Computed values

When TaMnRuRh (F-43m) is calculated with r²SCAN, the formation energy is -0.52 eV per atom.